First-principles data

formula; symmetry; method; result
C4Hf4Zr(310) slab; I4/m; DFT (r2SCAN); work function 3.45 eV
GaPt2Sr3; Cmcm; DFT (r2SCAN); bulk modulus 43 GPa